Simulation summary

InSnBr₃ (space group R3c), (11-20)-oriented surface, 11.9 Å thick film by r2SCAN meta-GGA (remark: doubtful: the cells may differ in a second way, such as a distortion that only some of them made, so their differences needn't come from the stated change) → valence band maximum below the vacuum level 6.01 eV
UFe₈Al₄ (space group C2/m) by MS0 (remark: doubtful) → DOS near E_F (about ±0.4 eV) 0.762 states/eV per atom, spin polarisation of the electronic states near the Fermi level -27.77 %, maximum atom-resolved spin moment 2.250 μB
CaCuIn (space group P31m) by r2SCAN-L → DOS near E_F (about ±0.4 eV) 0.568 states/eV per atom
ordered Cs2.5K0.5Bi (space group P-6m2), rubidium incorporated on the potassium sublattice, 1 in every 4 substituted by PBEsol+D3(BJ) (remark: doubtful: it includes the strain energy of another functional's geometry) → substitution energy 0.00 eV